CaBaHf₂O₆ (Amm2, No. 38)
functional: mBJ
average electron effective mass: 0.71 m_e

BaHfS3 (P4mm)
functional: DFT-PBEsol
average electron effective mass: 0.21 m_e

CsRbH₂ (R3̄m, No. 166)
functional: PBE+D3
remark: doubtful
average electron effective mass: 0.48 m_e

HfGeSi₂O₈ (P3m1, No. 156), at 3 GPa
functional: BLYP
average electron effective mass: 0.75 m_e